[r²SCAN+rVV10] MgCp2 adsorbed on amorphous SiO2 with 4.1 OH per nm², 0.69 intact molecules per nm² (remark: partly dissociated, with a bond stretched by over 18%; one small patch, and a learned potential made the glass; the surface is metastable, as it has a lower form): largest C-C bond length change upon adsorption = -0.015 angstrom